Computed values

Crystal, Symmetry, System, Theory, Result
ZrTe₃O₈, "Ia3̄, #206", -, HSEsol, theoretical band gap 5.14 eV
PtAg2, Cmcm, (130) surface, r2SCAN+rVV10, surface energy 1.47 J/m2